Computed values

r2SCAN+rVV10 gives η-Ti3N2 a formation enthalpy of -1.38 eV per atom. DFT-r2SCAN predicts that monoclinic ordered Ba0.375Sr0.625Sn2 (space group #6) (remark: doubtful: it includes the strain energy of another functional's geometry) has a formation enthalpy of -0.54 eV per atom. DFT-HSE06 predicts that orthorhombic Pb4SnS3TeSe (space group #44) has a formation enthalpy of -0.48 eV per atom. DFT-PBEsol predicts that orthorhombic TlBiO4 (space group #65) (remark: doubtful: the cells may differ in a second way, such as a distortion that only some of them made, so their differences needn't come from the stated change) has a formation enthalpy of -0.77 eV per atom. DFT-PBEsol gives triclinic InPO2S2 (space group #1) a formation enthalpy of -1.16 eV per atom. DFT-HSE06 gives BeZnSn2Sb3P (space group P1) (remark: doubtful: it includes the strain energy of another functional's geometry) a formation enthalpy of -0.10 eV per atom. DFT-HSE06 gives TaV7W2Cr2 (space group I4mm) a formation enthalpy of 0.14 eV per atom. LAK gives monoclinic Ti2Ta4N3 (space group #8) (remark: doubtful: it includes the strain energy of another functional's geometry) a formation enthalpy of -1.12 eV per atom. MS-PBEl predicts that trigonal V3WAl2C2 (space group #156) has a formation enthalpy of -0.41 eV per atom. SCAN+rVV10 gives triclinic ordered TaAs0.75P1.25 (space group #1) a formation enthalpy of -0.62 eV per atom. DFT-PBEsol gives orthorhombic MgPtO3 (space group #63) a formation enthalpy of -1.45 eV per atom. PET-OMat-S+D3(BJ) (machine-learned potential) gives CsLi5Bi2 (space group P3m1) a formation enthalpy of -0.47 eV per atom. MS-PBEl predicts that orthorhombic Au3SeF2 (space group #71) (remark: doubtful: it includes the strain energy of another functional's geometry) has a formation enthalpy of -0.20 eV per atom. DFT (LDA) predicts that orthorhombic SrHfSi2O7 (space group #63) (remark: doubtful: it includes the strain energy of another functional's geometry) has a formation enthalpy of -3.32 eV per atom. LAK gives monoclinic ScNbO4 (space group #12) (remark: doubtful: it includes the strain energy of another functional's geometry) a formation enthalpy of -3.45 eV per atom. DFT-r2SCAN gives cubic Li6OTe2 (space group #225) a formation enthalpy of -1.41 eV per atom. DFT-HSE06 predicts that Cu2CdGeSSe3 (space group Cm) has a formation enthalpy of -0.49 eV per atom. GAM gives rhombohedral ordered Cd0.8Mg0.2Te (space group #166) a formation enthalpy of -0.14 eV per atom. DFT-r2SCAN gives beta-Cr2N a formation enthalpy of -0.25 eV per atom. Experimentally, it has a formation enthalpy of -105.34 kJ/mol (298 K). DFT-PBEsol gives monoclinic Cu2CdGeSeTe3 (space group #8) a formation enthalpy of -0.17 eV per atom. DFT-HSE06 gives monoclinic SnCSi6 (space group #8) a formation enthalpy of 0.31 eV per atom. MS1 predicts that orthorhombic Sc2ZrSe4 (space group #65) has a formation enthalpy of -1.65 eV per atom. DFT-HSE06 predicts that tetragonal Sc2ZrZn (space group #99) (remark: doubtful: it includes the strain energy of another functional's geometry) has a formation enthalpy of -0.15 eV per atom. PET-OMat-S (machine-learned potential) gives cubic Ag3NbSe4 (space group #215) a formation enthalpy of -0.45 eV per atom.